DFT results

## ordered Hf1.5Zr0.5N [Amm2, no. 38]
DFT (PBE) results
volume: 15.7 Å3/atom

## Cd6TeSSe4 [Cm]
PET-MAD-S 1.6 (machine-learned potential) results
volume: 29.2 Å3/atom

## Sb4AsTe4Br [Cm, no. 8]
PBE+D3(BJ) results
volume: 30.1 Å3/atom

## ordered Al0.75In0.25N [Pm-3m, no. 221]
PET-MAD-S 1.6 (machine-learned potential) results
volume: 9.5 Å3/atom